1. ScHf2Fe (Cmcm): DFT (r2SCAN) (remark: metallic, and in good metals electrons carry most of the heat) bulk over shear modulus 3.02, longitudinal sound speed 3.76 km/s, transverse sound speed 1.80 km/s, mean sound speed 2.03 km/s, Debye temperature 223 K, minimum lattice thermal conductivity 0.56 W/(m K)
2. Ag3Ni3O8Te (C2/m, #12): r2SCAN+U (remark: metallic, and in good metals electrons carry most of the heat) bulk over shear modulus 3.80, longitudinal sound speed 4.90 km/s, transverse sound speed 2.16 km/s, mean sound speed 2.44 km/s, Debye temperature 309 K, minimum lattice thermal conductivity 0.93 W/(m K)
3. BiSc4Se3 (Pmmm, #47): DFT (r2SCAN) (remark: metallic, and in good metals electrons carry most of the heat) bulk over shear modulus 1.84, longitudinal sound speed 4.83 km/s, transverse sound speed 2.71 km/s, mean sound speed 3.02 km/s, Debye temperature 320 K, minimum lattice thermal conductivity 0.72 W/(m K)
4. Ge2NdPd2 (I4/mmm, #139): DFT (r2SCAN) (remark: metallic, and in good metals electrons carry most of the heat) bulk over shear modulus 2.63, longitudinal sound speed 4.51 km/s, transverse sound speed 2.26 km/s, mean sound speed 2.54 km/s, Debye temperature 284 K, minimum lattice thermal conductivity 0.71 W/(m K)
5. GaMgPtSc (F-43m, #216): DFT (r2SCAN) (remark: metallic, and in good metals electrons carry most of the heat) bulk over shear modulus 2.78, longitudinal sound speed 4.41 km/s, transverse sound speed 2.18 km/s, mean sound speed 2.44 km/s, Debye temperature 282 K, minimum lattice thermal conductivity 0.73 W/(m K)
6. Hg3STe2 (Cmc2_1, #36): r2SCAN+rVV10 bulk over shear modulus 3.70, longitudinal sound speed 2.87 km/s, transverse sound speed 1.28 km/s, mean sound speed 1.44 km/s, Debye temperature 136 K, minimum lattice thermal conductivity 0.30 W/(m K)
7. LiSr3Be3(BO3)3F4 (R3m): DFT (r2SCAN) bulk over shear modulus 2.17, longitudinal sound speed 5.82 km/s, transverse sound speed 3.11 km/s, mean sound speed 3.48 km/s, Debye temperature 460 K, minimum lattice thermal conductivity 1.3 W/(m K)
8. As4Ba2In2Sr (C2/m, #12): r2SCAN+rVV10 bulk over shear modulus 1.83, longitudinal sound speed 3.63 km/s, transverse sound speed 2.04 km/s, mean sound speed 2.27 km/s, Debye temperature 218 K, minimum lattice thermal conductivity 0.45 W/(m K)
9. ordered Hf0.25Zr0.75S2 (R-3m, #166): r2SCAN+rVV10 bulk over shear modulus 1.84, longitudinal sound speed 3.86 km/s, transverse sound speed 2.16 km/s, mean sound speed 2.41 km/s, Debye temperature 251 K, minimum lattice thermal conductivity 0.56 W/(m K)
10. AgCl8H2Sb (C2/m, #12): r2SCAN+rVV10 bulk over shear modulus 1.90, longitudinal sound speed 2.69 km/s, transverse sound speed 1.49 km/s, mean sound speed 1.66 km/s, Debye temperature 173 K, minimum lattice thermal conductivity 0.39 W/(m K)
11. NbO8TlV2 (Pnma, #62): DFT (r2SCAN) bulk over shear modulus 1.68, longitudinal sound speed 3.28 km/s, transverse sound speed 1.89 km/s, mean sound speed 2.10 km/s, Debye temperature 250 K, minimum lattice thermal conductivity 0.63 W/(m K)
12. AuInS2 (P6_3/mmc, #194): DFT (r2SCAN) bulk over shear modulus 3.97, longitudinal sound speed 3.74 km/s, transverse sound speed 1.63 km/s, mean sound speed 1.84 km/s, Debye temperature 190 K, minimum lattice thermal conductivity 0.47 W/(m K)
13. Co2F6Ni (P4_2/mnm, #136): r2SCAN+U bulk over shear modulus 3.23, longitudinal sound speed 6.00 km/s, transverse sound speed 2.81 km/s, mean sound speed 3.17 km/s, Debye temperature 417 K, minimum lattice thermal conductivity 1.3 W/(m K)
14. Ag3O4P (R3c, #161): DFT (r2SCAN) bulk over shear modulus 6.64, longitudinal sound speed 3.93 km/s, transverse sound speed 1.39 km/s, mean sound speed 1.58 km/s, Debye temperature 197 K, minimum lattice thermal conductivity 0.65 W/(m K)
15. NNi2Zr6 (C2/m, #12): DFT (r2SCAN) (remark: metallic, and in good metals electrons carry most of the heat) bulk over shear modulus 2.36, longitudinal sound speed 5.36 km/s, transverse sound speed 2.79 km/s, mean sound speed 3.12 km/s, Debye temperature 354 K, minimum lattice thermal conductivity 0.89 W/(m K)
16. Ca3MnNi8 (R3m): DFT (r2SCAN) (remark: metallic, and in good metals electrons carry most of the heat) bulk over shear modulus 2.37, longitudinal sound speed 5.30 km/s, transverse sound speed 2.76 km/s, mean sound speed 3.08 km/s, Debye temperature 378 K, minimum lattice thermal conductivity 1.0 W/(m K)